First-principles data

DFT (PBEsol) predicts that CrTi4C2N3 (R3m) has an electronic DOS in a window of about ±0.4 eV centered on the Fermi energy of 0.322 states/eV per atom, a spin polarization around the Fermi energy of 1.57 % and a largest single-site spin moment (m_max) of 1.978 μ_B.
r2SCAN meta-GGA predicts that a (110)-oriented gamma-CuI surface (F-43m) (12.6 Å thick layer) has a mean nearest-neighbor separation of 2.562 Å, a film thickness (nucleus to nucleus) of 10.96 Å and a closest atom–atom distance of 2.526 Å.
BLYP gives a neutral Mg-on-Al antisite (site 2 of 3) in Mg5Al9 (R-3m) (56-atom cell, Mg-rich) (remark: doubtful: it includes the strain energy of another functional's geometry) a defect formation enthalpy ΔHf of 0.11 eV.
DFT-LDA predicts that a (110)-oriented PtMgAs surface (F-43m) (6.4 Å thick layer) (remark: doubtful: it includes the strain energy of another functional's geometry) has a surface energy σ of 1.22 J m⁻².
HSE12s gives a (10-10)-oriented Al2CuRu3 surface (P-3m1) (3.6 Å thick layer) (remark: doubtful: it includes the strain energy of another functional's geometry) a surface energy σ of 2.49 J m⁻².
DFT (PBEsol) predicts that W substituting for Ta (W_Ta) in NbTaSi3C5 (P3m1) (1 in every 4 substituted) has an electronic DOS in a window of about ±0.4 eV centered on the Fermi energy of 0.353 states/eV per atom.
DFT-LDA gives a (11-20)-oriented CuBaSi surface (P-6m2) (6.2 Å thick layer) an electronic DOS in a window of about ±0.2 eV centered on the Fermi energy of 0.707 states/eV per atom.
DFT (PBEsol) predicts that the (10-10) surface of RbTlI2 (R-3m) (8.7 Å film) has a calculated lowest direct bandgap of 2.532 eV.
WC predicts that Ga2TeSe2 (P1) has a calculated Eg of 1.04 eV.
r2SCAN meta-GGA gives a (110)-oriented SnCu2Tl2Se4 surface (Fmm2) (12.0 Å thick layer) a surface energy σ of 0.16 J m⁻².
WC predicts that S substituting for F (S_F) (site 3 of 3) in Sn2BaF5I (Pmma) (1 in every 20 substituted) (remark: doubtful: it includes the strain energy of another functional's geometry) has an energy of substitution of 5.43 eV.
PET-OMAD-S+D3(BJ) (machine-learned potential) gives ZnSc3N (R-3c) a cell volume per atom of 15.8 Å3/atom.
r2SCAN meta-GGA gives a neutral Au vacancy (next to 5 Au and 7 Cu) in Au5Cu7 (C2/m) (36-atom cell, Cu-rich) a defect formation enthalpy ΔHf of 0.96 eV.
HSE06 hybrid DFT gives neutral Zn on the Y site (Zn_Y) (14-fold site) in BiZn2Y5 (I4/mcm) (32 atoms per supercell, pure elements as reference) (remark: doubtful: it includes the strain energy of another functional's geometry) a defect formation enthalpy ΔHf of 0.23 eV.
OFR2 gives a neutral Y vacancy in Y3Rh3In2 (P63/mcm) (32-atom cell, from the pure elements) (remark: doubtful: it includes the strain energy of another functional's geometry) a defect formation enthalpy ΔHf of 3.42 eV.
rVV10 predicts that a neutral vacant H site (Va_H) (site 3 of 3) in NaH3O2 (Pbca) (48-atom simulation cell) has an avg. 1NN radial relaxation around the defect (+ outward, − inward) of -0.319 Å and a displacement d_max of the most displaced host atom of 0.496 Å.
HISS predicts that Ni substituting for Rh (Ni_Rh) in Rh3BaB2 (P6/mmm) (1 in every 18 substituted) has an electronic DOS in a window of about ±0.4 eV centered on the Fermi energy of 0.199 states/eV per atom.
r²SCAN+D3(BJ)-ATM gives the (110) surface of VCu2 (I4/mmm) (8.8 Å film) a calculated Eg of 0.00 eV.
r²SCAN+rVV10 predicts that Te substituting for S in SO3 (P21/c) (1 in 8) has a calculated widest band gap in the vicinity of the Fermi level of 3.407 eV and a calculated ε(lowest unoccupied) − ε(highest occupied) of 3.407 eV.
r2SCAN meta-GGA gives neutral Ni on the P site (Ni_P) in Ni4YbP2 (P4_2/mnm) (28-atom simulation cell) (remark: doubtful) an electronic DOS in a window of about ±0.4 eV centered on the Fermi energy of 1.755 states/eV per atom.
PET-MAD-S 1.6 (machine-learned potential) predicts that NbHf4C2N3 (Cm) has a cell volume per atom of 11.8 Å3/atom.
HSE06 hybrid DFT gives CrTi2ZrN4 (P4/mmm) an electronic DOS in a window of about ±0.4 eV centered on the Fermi energy of 0.314 states/eV per atom, a spin polarization around the Fermi energy of 7.92 % and a largest single-site spin moment (m_max) of 2.897 μ_B.
r2SCAN meta-GGA gives Sn substituting for Al (site 2 of 6) in Al6PAs3Sb2 (Pm) (8.33% Sn) an a-axis length of 7.124 Å, a b of 4.173 Å, a unit-cell edge length c of 10.10 Å, an average bond length at the dopant site (4 nearest neighbors) of 2.676 Å and a change in average atomic volume of 2.018 %.
DFT (PBEsol) gives GaMn2V (Fm-3m) (remark: doubtful) a ΔEf of -0.26 eV per atom.